Formula, Symmetry, System, Theory, Long-wave refractive index by independent particles, Long-wave birefringence by independent particles
triclinic O9Pr3Re2, No. 2, "gap: HSE06, wavelength: 589, thickness: 500", "r2SCAN with independent particles and HSE06's gap, at long wavelengths", 2.50, 0.202
tetragonal ordered Mg0.2Cd0.8Se, No. 82, "gap: HSE06, wavelength: 589, thickness: 500", "r2SCAN with independent particles and HSE06's gap, at long wavelengths", 2.38, 0.001
orthorhombic HfS3Sn, No. 62, "gap: HSE06, wavelength: 589, thickness: 500", "r2SCAN+rVV10 with independent particles and HSE06's gap, at long wavelengths", 2.87, 0.079
wolframite-type NbO4Sc, -, "gap: G0W0, wavelength: 589, thickness: 500", "r2SCAN with independent particles and G0W0's gap, at long wavelengths", 2.12, 0.102
orthorhombic MnO3Te, No. 62, "gap: HSE06, wavelength: 589, thickness: 500", "r2SCAN+U with independent particles and HSE06's gap, at long wavelengths", 2.14, 0.122
rhombohedral C16Co15O48Sn, No. 148, "gap: HSE06, wavelength: 589, thickness: 500", "r2SCAN+U with independent particles and HSE06's gap, at long wavelengths", 1.83, 0.221
rhombohedral KLaS2, No. 166, "gap: HSE06, wavelength: 589, thickness: 500", "r2SCAN with independent particles and HSE06's gap, at long wavelengths", 2.12, 0.116
rhombohedral Cs4F6Mn, No. 167, "gap: HSE06, wavelength: 589, thickness: 500", "r2SCAN+U with independent particles and HSE06's gap, at long wavelengths", 1.53, 0.000
monoclinic BaP2Si, No. 15, "gap: HSE06, wavelength: 589, thickness: 500", "r2SCAN with independent particles and HSE06's gap, at long wavelengths", 2.85, 0.024
triclinic O10SnTi4, No. 2, "gap: HSE06, wavelength: 589, thickness: 500", "r2SCAN+rVV10 with independent particles and HSE06's gap, at long wavelengths", 2.33, 0.183